Calculated properties

Formula, Space group, Method, Mean bond length at the Zn site for 4-fold coordination [Å]
orthorhombic ordered Zn0.25Cd0.75Se, "Amm2, No. 38", hybrid DFT (HSE06), 2.513
ZnGePAs, Cc, hybrid DFT (HSE06), 2.424